Calculated properties

Compound; Symmetry; Method; ΔH_mix relative to CsMg2Hg2As3 (Pmmm) and RbMg2Hg2As3 (Pmmm) [meV atom⁻¹]
CsRbMg4Hg4As6; Fmmm; DFT (PBEsol); 0.690